compound	space group	functional	mean atomic volume [Å^3/atom]
La4ScIn3O12	P-1	MACE-MPA-0+D3(BJ) (machine-learned potential)	14